Calculated properties

ZrSi2/SiGe (110) interface by r2SCAN => specific interface energy γi 1.15 J m-2
Nb6C5/diamond (001) interface by r²SCAN with HSE06 band edges (remark: this method failed its lab check) => barrier height ΦBn 4.09 eV, barrier height ΦBp 1.20 eV
Pm-3m ScPd3(100) on Fm-3m MgSe(100) by r²SCAN+rVV10 (remark: this method failed a lab check: work of separation) => interfacial work of separation 1.51 J m-2
Fm-3m CaTe(100) on Fm-3m NaBr(100) by r²SCAN+rVV10 with HSE06 band edges => barrier height for holes going from CaTe to NaBr 2.85 eV, barrier height for electrons going from NaBr to CaTe -0.46 eV
ZrOS (100) [P2_13] with a BaMg2Bi2 (0001) [P-3m1] overlayer by r²SCAN+rVV10 => interfacial work of separation 1.61 J m-2, shortest film–substrate distance 1.94 Å, interface dipole barrier 0.67 eV
interface between largely disordered CrMg and a-Al2O3, with 2 O/nm² at the interface by r2SCAN (remark: a learned potential made the glass; this method failed its lab check) => effective work function 3.196 eV
tellurium replacing silicon at the interface between NiSi(001) and Si(001), incorporated dose: 1.12x10^14 at/cm2 by HSE06 (remark: a nearly equal site gives another shift; the contact is strongly strained; the reference site may not be converged; an idealized interface; the same calculation in r2SCAN failed its lab check) => ΔE_seg (bulk Si → interface) -2.49 eV, energy of segregation to the interface from within NiSi -2.21 eV, dopant energy difference (NiSi interior minus Si interior) -0.28 eV
Pt (001) coating on anatase-structured TiO2 (001) by r²SCAN+rVV10 => interfacial separation 1.94 Å
MgTe (11-20) [P6_3mc] with a ZrMo2 (100) [Fd-3m] overlayer by r²SCAN+rVV10 (remark: this method failed a lab check: work of separation) => interfacial work of separation 1.98 J m-2
TiRh3 on AlP(110) by r²SCAN with HSE06 band edges (remark: this method failed its lab check) => barrier height ΦBn 0.79 eV, barrier height ΦBp 1.46 eV
La2O3 (0001) [P-3m1]/TiO2 (101) [I4_1/amd] interface by r²SCAN+rVV10 with HSE06 band edges => barrier height for holes going from La2O3 to TiO2 0.59 eV, barrier height for electrons going from TiO2 to La2O3 2.27 eV
Pb3O4 (100) [Pbam]/CdS (110) [F-43m] interface by r²SCAN+rVV10 with HSE06 band edges => barrier height for holes going from Pb3O4 to CdS 0.00 eV, barrier height for electrons going from CdS to Pb3O4 -0.37 eV
P (010) [Cmce]/MgGeN2 (010) [Pna2_1] interface by r²SCAN+rVV10 with HSE06 band edges => barrier height for holes going from P to MgGeN2 2.68 eV, barrier height for electrons going from MgGeN2 to P -1.09 eV
ZrSiO4 (100) [I4_1/amd]/TiO2 (110) [P4_2/mnm] interface by r²SCAN+rVV10 with HSE06 band edges => barrier height for holes going from ZrSiO4 to TiO2 -1.59 eV, barrier height for electrons going from TiO2 to ZrSiO4 1.52 eV
Ge/In0.25Al0.75P on Ge(110) by HSE06 with spin–orbit coupling (remark: this method failed a lab check: barrier for electrons) => barrier height for electrons going from Ge to In0.25Al0.75P -0.047 eV
bilayer with W0.25Mo0.75S2 on top of PtSeTe by r²SCAN+rVV10 => interlayer binding energy per unit area 16.04 meV/Å², interlayer spacing 3.61 Å, interfacial dipole step ΔV 0.104 eV